Simulation summary

1. glassy Zn13.1Ge11.9In11.5Hf3.2O60.4: r2SCAN (remark: a learned potential made the glass) low-frequency dielectric constant 13.0